[PBEsol on r2SCAN geometries] cubic hafnium monocarbide (space group Fm-3m, cubic), gallium impurity atoms dissolved, rich limits set by the pure elements or spontaneous vacancies, ignoring other compounds (remark: the same calculation in r2SCAN missed its lab check): equilibrium activation energy of diffusion by C vacancies, from its most stable site (Hf-rich) = 3.12 eV, equilibrium activation energy of diffusion by C vacancies, from its most stable site (C-rich) = 4.34 eV
[optB86b-vdW on r2SCAN geometries] cubic zirconium monocarbide (space group Fm-3m, cubic), silicon impurity atoms dissolved, rich limits set by the pure elements or spontaneous vacancies, ignoring other compounds (remark: the same calculation in r2SCAN missed its lab check): equilibrium activation energy of diffusion by C vacancies, from its most stable site (Zr-rich) = 2.54 eV, equilibrium activation energy of diffusion by C vacancies, from its most stable site (C-rich) = 3.73 eV